DFT-r2SCAN gives ScCm2NbO7 (Imma) a cell volume per atom of 13.3 Å³ per atom. DFT-r2SCAN predicts that Ge3 La3 Pt8 (C2/m) has a cell volume per atom of 19.5 Å³ per atom. DFT-r2SCAN predicts that BaPdAl (Pbcm) has a cell volume per atom of 25.1 Å³ per atom. DFT-r2SCAN predicts that CuGaAl2 (P4/mmm) has a cell volume per atom of 14.9 Å³ per atom.